1. Nb2Ni [Fmmm]: HSEsol calculated band gap 0.00 eV
2. Ca2MgN2 [C2/m], -1% biaxial strain in the (001) plane: r²SCANh calculated band gap 1.21 eV